Simulation summary

Si(100)-(2×1), with one OH and one H on each dimer, and every OH on the same side of the row, band of the rock of CH3 bonded to N (mixed with the rock of CH3 bonded to C; the higher in wavenumber of 2 such; 3 modes per cell) at the reacting site after the step O-H* + Hf(NEtMe)4 → O-Hf(NEtMe)3* + HNEtMe, 1.2 nm² cell by rev-vdW-DF2 (remark: not checked against measurements; the product may have lower forms) => IR intensity per cell with the field normal to the surface 19 km/mol
GaCl3 on NH-covered TiN(111) (θ = 1 ML NH, next-layer N sites), adsorbed as the whole molecule, 1.08 per square nanometre by rev-vdW-DF2 (remark: an idealized termination) => shortest bond from adsorbate Ga to surface N 1.97 angstrom